First-principles data

At the scalar-relativistic r2SCAN level, the isolated neutral Ne–Cs diatomic system (classical trajectories on the repulsive branch of the lowest potential curve found, at the stated c.m. energy) (remark: not checked against measurements) shows a transport cross-section σ_tr at E = 100 eV of 3.62 Å², a transport cross-section σ_tr at E = 300 eV of 2.16 Å² and a transport cross-section σ_tr at E = 1000 eV of 1.07 Å².

According to scalar-relativistic LDA, the isolated neutral Co–Rb diatomic system (classical trajectories on the repulsive branch of the lowest potential curve found, at the stated c.m. energy) (remark: not checked against measurements) has a transport cross-section σ_tr at E = 100 eV of 3.63 Å², a transport cross-section σ_tr at E = 300 eV of 2.33 Å², a transport cross-section σ_tr at E = 1000 eV of 1.32 Å² and a transport cross-section σ_tr at E = 3000 eV of 0.675 Å².

At the scalar-relativistic PBE0 level, the isolated neutral Br–Ir diatomic system (classical trajectories on the repulsive branch of the lowest potential curve found, at the stated c.m. energy) (remark: not checked against measurements) shows a transport cross-section σ_tr at E = 100 eV of 4.81 Å², a transport cross-section σ_tr at E = 300 eV of 3.19 Å², a transport cross-section σ_tr at E = 1000 eV of 1.82 Å² and a transport cross-section σ_tr at E = 3000 eV of 1.01 Å².

At the scalar-relativistic PBE0 level, the isolated neutral Lu–Pt diatomic system (classical trajectories on the repulsive branch of the lowest potential curve found, at the stated c.m. energy) (remark: not checked against measurements) shows a transport cross-section σ_tr at E = 100 eV of 5.13 Å², a transport cross-section σ_tr at E = 300 eV of 3.50 Å², a transport cross-section σ_tr at E = 1000 eV of 2.14 Å² and a transport cross-section σ_tr at E = 3000 eV of 1.27 Å².

At the scalar-relativistic r2SCAN level, the isolated neutral H–Sn diatomic system (classical trajectories on the repulsive branch of the lowest potential curve found, at the stated c.m. energy) (remark: not checked against measurements) shows a transport cross-section σ_tr at E = 100 eV of 1.14 Å², a transport cross-section σ_tr at E = 300 eV of 0.539 Å², a transport cross-section σ_tr at E = 1000 eV of 0.200 Å² and a transport cross-section σ_tr at E = 3000 eV of 0.0640 Å².

According to scalar-relativistic PBE0, the isolated neutral C–Zn diatomic system (classical trajectories on the repulsive branch of the lowest potential curve found, at the stated c.m. energy) (remark: not checked against measurements) has a transport cross-section σ_tr at E = 100 eV of 2.03 Å², a transport cross-section σ_tr at E = 300 eV of 1.12 Å², a transport cross-section σ_tr at E = 1000 eV of 0.533 Å² and a transport cross-section σ_tr at E = 3000 eV of 0.220 Å².

At the scalar-relativistic r2SCAN level, the isolated neutral Na–P diatomic system (classical trajectories on the repulsive branch of the lowest potential curve found, at the stated c.m. energy) (remark: not checked against measurements) shows a transport cross-section σ_tr at E = 100 eV of 2.40 Å², a transport cross-section σ_tr at E = 300 eV of 1.34 Å², a transport cross-section σ_tr at E = 1000 eV of 0.592 Å² and a transport cross-section σ_tr at E = 3000 eV of 0.234 Å².

At the scalar-relativistic LDA level, an isolated pair of neutral N and Sb atoms (lowest electronic state found, classical scattering by the repulsive part of the potential, by centre-of-mass energy) (remark: not checked against measurements) shows a transport cross-section σ_tr at E = 100 eV of 2.99 Å², a transport cross-section σ_tr at E = 300 eV of 1.73 Å², a transport cross-section σ_tr at E = 1000 eV of 0.840 Å² and a transport cross-section σ_tr at E = 3000 eV of 0.373 Å².

At the scalar-relativistic PBE0 level, the isolated neutral N–Hg diatomic system (classical trajectories on the repulsive branch of the lowest potential curve found, at the stated c.m. energy) (remark: not checked against measurements) shows a transport cross-section σ_tr at E = 100 eV of 2.98 Å², a transport cross-section σ_tr at E = 300 eV of 1.79 Å², a transport cross-section σ_tr at E = 1000 eV of 0.925 Å² and a transport cross-section σ_tr at E = 3000 eV of 0.440 Å².

According to scalar-relativistic Hartree-Fock, the isolated neutral He–Tl diatomic system (classical trajectories on the repulsive branch of the lowest potential curve found, at the stated c.m. energy) (remark: not checked against measurements) has a transport cross-section σ_tr at E = 100 eV of 1.94 Å², a transport cross-section σ_tr at E = 300 eV of 0.985 Å², a transport cross-section σ_tr at E = 1000 eV of 0.422 Å² and a transport cross-section σ_tr at E = 3000 eV of 0.168 Å².

At the scalar-relativistic r2SCAN level, an isolated pair of neutral Be and Ag atoms (lowest electronic state found, classical scattering by the repulsive part of the potential, by centre-of-mass energy) (remark: not checked against measurements) shows a transport cross-section σ_tr at E = 100 eV of 2.27 Å², a transport cross-section σ_tr at E = 300 eV of 1.26 Å², a transport cross-section σ_tr at E = 1000 eV of 0.555 Å² and a transport cross-section σ_tr at E = 3000 eV of 0.233 Å².

At the scalar-relativistic PBE0 level, the isolated neutral Rb–Cs diatomic system (classical trajectories on the repulsive branch of the lowest potential curve found, at the stated c.m. energy) (remark: not checked against measurements) shows a transport cross-section σ_tr at E = 100 eV of 6.21 Å², a transport cross-section σ_tr at E = 300 eV of 3.63 Å², a transport cross-section σ_tr at E = 1000 eV of 1.90 Å² and a transport cross-section σ_tr at E = 3000 eV of 0.995 Å².